Simulation summary

Task: estimate the DFT (r2SCAN) result for S substituting for Sb in half-Heusler ZrCoSb (F-43m) (1 in 8).
Answer: energy of substitution 1.2 eV

Task: estimate the DFT-PBEsol result for Pt3S2Se4(010) (C2/m, monoclinic) (film 11.1 angstroms in thickness).
Answer: workfunction 5.2 eV